At the HSE06 level, V_O with added S near the a-HfO$_2$/a-In$_2$O$_3$ interface (6.5 Å into the amorphous In2O3 from interface 1) (remark: one site in one model; the glass itself may hold the carrier; this method missed its lab check) shows a transition level above valence band of amorphous In2O3 (+2/0) of 1.47 eV.